Calculated properties

MoHfN2 [P-6m2], biaxially strained by +2% in the (0001) plane, cell otherwise fixed | BLYP | density of states within about 0.2 eV of the Fermi level: 0.690 states/eV per atom
MoSi4C5 [P3m1] | GFN1-xTB (tight binding) | density of states within about 0.2 eV of the Fermi level: 0.311 states/eV per atom | shear modulus (Hill average): 85.46 GPa | Young's modulus (Hill average): 219.8 GPa | elastic constant C11: 332.4 GPa | elastic constant C12: 115.8 GPa | elastic constant C13: 78.36 GPa
WTi2 [I4/mmm] | TPSS | density of states within about 0.2 eV of the Fermi level: 1.693 states/eV per atom | mean Fermi velocity: 2.763 10⁵ m/s
Pb2Tl [P6/mmm] | GGA-PBE | density of states within about 0.2 eV of the Fermi level: 0.543 states/eV per atom